Q: What does HSE06 give for BaCu8In7O15F in Cm, no. 8?
A: The net moment is 0.00 μB per atom.

Q: What does r2SCAN give for ordered In1.5Al0.5O3 in Cm, no. 8?
A: The net moment is 0.00 μB per atom.

Task: estimate the r2SCAN result for Cs2K2Ge3Ta2SiO15 in P1, no. 1.
Answer: net moment 0.00 μB per atom

Q: What does r2SCAN give for ErOF (erbium oxyfluoride) in Pnma, no. 62 (remark: 4f moments left out)?
A: The net moment is 0.00 μB per atom.

Q: What does r2SCAN+rVV10 give for Ba2In2Te3 in I2_13, no. 199?
A: The net moment is 0.00 μB per atom.

Task: estimate the r2SCAN result for Sr20Ge11 in Amm2, no. 38 (remark: the magnetic order is undecided).
Answer: net moment 0.06 μB per atom

Task: estimate the r2SCAN+rVV10 result for BaB2C5 in C2, no. 5.
Answer: net moment 0.00 μB per atom

Task: estimate the r2SCAN result for RbAgMgSnO4 in P2_1/c, no. 14.
Answer: net moment 0.00 μB per atom

Q: What does r2SCAN give for Zr8C7Te2 in P-3m1, no. 164?
A: The net moment is 0.00 μB per atom.

Q: What does r2SCAN give for K2Ir2Pt2GaAs3 in C2?
A: The net moment is 0.00 μB per atom.

Task: estimate the r2SCAN result for ordered InAs0.75P0.25 in P-43m, no. 215.
Answer: net moment 0.00 μB per atom

Task: estimate the r2SCAN result for W2ReRh3 in Pmma, no. 51.
Answer: net moment 0.00 μB per atom

Q: What does HSE06 give for CaO2 (calcium peroxide) in Pa-3, no. 205?
A: The net moment is 0.00 μB per atom.

Q: What does r2SCAN give for Sm5NiBi2 in I4/mcm, no. 140 (remark: 4f moments left out; the magnetic order is undecided)?
A: The net moment is 0.14 μB per atom.

Task: estimate the r2SCAN result for FeNiAl2 in R-3m, no. 166.
Answer: net moment 0.00 μB per atom

Q: What does r2SCAN+U give for Y3Ni4Sn13 in Pm-3n?
A: The net moment is 0.00 μB per atom.